Simulation summary

With PBE, we obtain for Ti2CGe MAX phase (space group P6_3/mmc, No. 194) an energy of formation of -0.9 eV per atom.
With PBE, we obtain for YNiGa3Ge (space group I4mm) an energy of formation of -0.5 eV per atom.
Calculations on Sr3Zr3In2N2 (space group P-4m2, No. 115) with PBEsol yield an energy of formation of -0.6 eV per atom.
Calculations on HfZr2S5Se (space group P3m1, No. 156) with PBE+D3(BJ) yield an energy of formation of -1.6 eV per atom.
Calculations on CaMgS2 (space group P4/mmm, No. 123) with r2SCAN yield an energy of formation of -2.0 eV per atom.
Calculations on CdSnO3 (space group R3m) with PBEsol yield an energy of formation of -1.3 eV per atom.
With MACE-MPA-0+D3(BJ) (machine-learned potential), we obtain for SnZnO2 (space group P4mm, No. 99) an energy of formation of -1.3 eV per atom.
With PET-OMat-S (machine-learned potential), we obtain for SrAl3Ga (space group Cmmm, No. 65) an energy of formation of -0.3 eV per atom.
Calculations on HfZr3N4 (space group P-6m2, No. 187) with SCAN (remark: doubtful: it includes the strain energy of another functional's geometry) yield an energy of formation of -2.0 eV per atom.
With PET-OMAD-S (machine-learned potential), we obtain for Ag3In3Sn2 (space group Pmm2, No. 25) an energy of formation of 0.1 eV per atom.
Calculations on MoGeNi (space group I4mm, No. 107) with PBEsol yield an energy of formation of 0.0 eV per atom.
With MACE-MPA-0 (machine-learned potential), we obtain for Ge3Si (space group R3m, No. 160) an energy of formation of 0.0 eV per atom.